DFT results

PET-OMAD-S (machine-learned potential) gives Ag<sub>6</sub>Sc<sub>2</sub>Mg<sub>3</sub>Ca (No. 107) a ΔH<sub>f</sub> of -0.26 eV atom⁻¹.